DFT results

## AlCl₃ on hydroxylated β-phase Ga₂O₃(010), 5.8 terminal and 5.8 bridging OH per nm², coverage 0.73 per nm², intact
r²SCAN+rVV10 results
remark: at best metastable, as a reacted form is lower in r2SCAN+rVV10
shortest bond from adsorbate Cl to surface Ga: 2.34 Å
shortest bond from adsorbate Al to surface O: 1.88 Å
shortest hydrogen bond (O-H···Cl, from the surface's H to the acceptor): 2.13 Å
largest change in Al-Cl bond length on adsorption: 0.277 Å

## TiCl4 adsorbed on GaN(0001), with H on three in four of the top Ga atoms, coverage 0.95 per nm², intact
r²SCAN+rVV10 results
remark: the slab has an unscreened polarization field; a bond of the surface opens
shortest bond from adsorbate Cl to surface Ga: 2.42 Å
shortest bond from adsorbate Ti to surface H: 1.89 Å
largest change in Ti-Cl bond length on adsorption: 0.227 Å